First-principles data

DFT-r2SCAN gives Ti<sub>2</sub>Ge<sub>2</sub>Te<sub>7</sub> [C2/m] (remark: doubtful: it includes the strain energy of another functional's geometry) a formation energy of -0.26 eV per atom. DFT-PBEsol predicts that ordered ScAs<sub>0.5</sub>Sb<sub>0.5</sub> [R-3m] has a formation energy of -1.18 eV per atom. DFT-HSE06 predicts that GdY<sub>3</sub>Ti<sub>4</sub>O<sub>12</sub> [Pm] (remark: not the ground state; doubtful: it includes the strain energy of another functional's geometry) has a formation energy of -3.41 eV per atom. LAK gives Mg<sub>2</sub>La<sub>3</sub>YO<sub>8</sub> [Amm2] (remark: doubtful: it includes the strain energy of another functional's geometry) a formation energy of -3.50 eV per atom. PET-OMat-S (machine-learned potential) predicts that Mg<sub>2</sub>GeSe<sub>4</sub> [Fd-3m] has a formation energy of -0.73 eV per atom. DFT (LDA) gives AlAsSe [P21/m] a formation energy of -0.48 eV per atom. DFT-r2SCAN predicts that Pt<sub>2</sub>Ni<sub>3</sub>In<sub>4</sub> [P3m1] has a formation energy of -0.28 eV per atom. RPA@PBEsol predicts that MoVSSe3 [P3m1] (remark: doubtful: it includes the strain energy of another functional's geometry) has a formation energy of -0.70 eV per atom. SevenNet-0 (machine-learned potential) gives neptunium(IV) fluoride (NpF<sub>4</sub>) [I4<sub>1</sub>/amd] (remark: doubtful: it relaxed to a cell whose proportions differ from the given one's by over 8%) a formation energy of -3.35 eV per atom. rev-vdW-DF2 predicts that TlPb<sub>2</sub>F<sub>5</sub> [I4/mmm] has a formation energy of -2.23 eV per atom. PBEsol+D3 gives CdSnBr<sub>6</sub> [P3] (remark: doubtful: it includes the strain energy of another functional's geometry) a formation energy of -0.96 eV per atom. DFT-HSE06 predicts that TiV<sub>3</sub>Si<sub>2</sub>C<sub>6</sub> [P3m1] (remark: doubtful: it includes the strain energy of another functional's geometry) has a formation energy of -0.04 eV per atom. DFT (LDA) gives Zn<sub>3</sub>GeS<sub>2</sub>Se<sub>2</sub> [Cmmm] (remark: doubtful: it includes the strain energy of another functional's geometry) a formation energy of -0.44 eV per atom. DFT-PBEsol predicts that HfTiCu [Cmmm] has a formation energy of -0.11 eV per atom. DFT-r2SCAN predicts that Sc<sub>4</sub>LiCu<sub>2</sub>Zn [R-3m] has a formation energy of -0.20 eV per atom. DFT-PBEsol predicts that RuPt2AgAl4 [R-3m] has a formation energy of -0.73 eV per atom. DFT-r2SCAN predicts that Sr<sub>2</sub>PtO<sub>4</sub> [Cmmm] has a formation energy of -2.08 eV per atom. DFT (LDA) gives Mg<sub>6</sub>STe<sub>5</sub> [P3m1] a formation energy of -0.92 eV per atom. BEEF-vdW gives Co<sub>3</sub>Pt<sub>5</sub> [P4/mmm] a formation energy of -0.09 eV per atom. SCAN+rVV10 gives MgY3Rh3Zn2 [Amm2] (remark: doubtful: it includes the strain energy of another functional's geometry) a formation energy of -0.77 eV per atom. PET-OMat-S (machine-learned potential) predicts that NbRuCoPt [Pmmm] has a formation energy of -0.35 eV per atom. DFT-PBEsol gives Cs2PdH6 [Fm-3m] a formation energy of -0.29 eV per atom. DFT-PBEsol predicts that Cs3RbGa4H4 [Pm] has a formation energy of -0.19 eV per atom. DFT (LDA) gives PdInF<sub>6</sub> [C2/m] (remark: doubtful: it includes the strain energy of another functional's geometry) a formation energy of -1.92 eV per atom. DFT-r2SCAN predicts that Ni<sub>7</sub>Sb [Fm-3m] (remark: doubtful: it includes the strain energy of another functional's geometry) has a formation energy of 0.00 eV per atom. DFT-r2SCAN gives SrMnSO<sub>6</sub> [P312] a formation energy of -1.94 eV per atom. AM05 gives YScO<sub>4</sub> [Cm] (remark: doubtful: it includes the strain energy of another functional's geometry) a formation energy of -2.99 eV per atom. optB88-vdW gives Sc<sub>2</sub>Y<sub>2</sub>GaN<sub>5</sub> [R-3m] a formation energy of -1.68 eV per atom. DFT-PBEsol predicts that MoCo<sub>2</sub>NiSi<sub>5</sub> [Cm] has a formation energy of -0.47 eV per atom. PET-MAD-S 1.6 (machine-learned potential) predicts that Au<sub>2</sub>InBi [P4/mmm] has a formation energy of -0.07 eV per atom. TPSS predicts that SrTi2ZrO6 [P4/mmm] (remark: doubtful: it includes the strain energy of another functional's geometry) has a formation energy of -2.84 eV per atom. optPBE-vdW gives TiZn<sub>2</sub>Al<sub>5</sub> [C2/m] (remark: doubtful: it includes the strain energy of another functional's geometry) a formation energy of -0.16 eV per atom.